DFT results

Within r²SCAN+rVV10, SnTi4S5Se5 (No. 156) is found to have a density of electronic states g(E) within roughly 0.4 eV on either side of the Fermi level of 0.263 states/eV per atom.